DFT results

Q: What does r²SCAN+rVV10//rev-vdW-DF2 give for an adlayer of C2H5 on Al/Sc-terminated Al3Sc(111) (1.16 nm² cell) (remark: not checked against measurements)?
A: The average formation energy per adsorbate at a coverage of 0.9 nm⁻², relative to gas-phase CH4 and H2 is 1.01 eV, the average formation energy per adsorbate at a coverage of 1.7 nm⁻², relative to gas-phase CH4 and H2 is 1.01 eV, the average formation energy per adsorbate at a coverage of 3.4 nm⁻², relative to gas-phase CH4 and H2 is 1.05 eV, the average formation energy per adsorbate at a coverage of 5.2 nm⁻², relative to gas-phase CH4 and H2 is 1.21 eV, the average formation energy per adsorbate at a coverage of 6.0 nm⁻², relative to gas-phase CH4 and H2 is 1.32 eV and the average formation energy per adsorbate at a coverage of 6.9 nm⁻², relative to gas-phase CH4 and H2 is 1.41 eV.

Task: estimate the r²SCAN ΔSCF on r²SCAN+rVV10 geometries result for a C atom (in C6H16HfN2; bonded to 3 H and C; one of 2 alike) of the adsorbed product of the step O-H* + O-Hf(NEtMe)3* → (O)2Hf(NEtMe)2* + HNEtMe (earlier: Hf(NEtMe)4 binds at O-H and loses NEtMe as HNEtMe) on amorphous SiO2 with 4.1 OH per nm² (coverage 0.69 per nm²) (remark: not checked against measurements; one small patch, and a learned potential made the glass; the surface is metastable, as it has a lower form; the product may have lower forms).
Answer: C 1s binding energy shift relative to C bonded to 3 H and one C in gas-phase Hf(NEtMe)4 -0.29 eV, initial-state part of the C 1s shift (relative to C bonded to 3 H and C in gaseous Hf(NEtMe)4) 0.30 eV and final-state (screening) part of the C 1s shift (relative to C bonded to 3 H and C in gaseous Hf(NEtMe)4) -0.59 eV

Q: What does r²SCAN give for the CsCl-type RuAl(110) / NaCl-type TaN(111) (3 atomic planes, Ta-terminated) / CsCl-type RuAl(110) junction (bottom-to-top order, 8:12:8 commensurate interface supercell (surface cells per layer), max. strain 3%, layer-to-layer twist of close-packed rows 7°, then 7°) (remark: an idealized interface)?
A: The net charge per unit area of the bottom RuAl from Bader analysis is -4.0 e/nm², the net Bader charge per unit area of the TaN is 7.9 e/nm² and the upper-RuAl net Bader charge per unit area is -4.0 e/nm².

Q: What does ωB97M-V//ωB97X-D3(BJ) give for dissociative electron capture by gaseous PtOBr to give PtBr + O⁻ (remark: not checked against measurements; unsure, as CCSD(T) disagrees; a ground state's spin is unsure; spin-contaminated)?
A: The thermochemical reaction threshold ΔE(0 K) is 2.05 eV.